- C20H12N4S4 (P-1, no. 2): r2SCAN+rVV10 cell volume per atom 11.6 Å^3/atom
- Cr2 Fe1 Pd9 (P4/mmm, no. 123): r2SCAN meta-GGA cell volume per atom 14.6 Å^3/atom
- Ag1 Au7 Ga3 (C2/m, no. 12): r2SCAN meta-GGA cell volume per atom 18.6 Å^3/atom
- SrCa3Ni2 (C2/m): r2SCAN+rVV10 cell volume per atom 30.4 Å^3/atom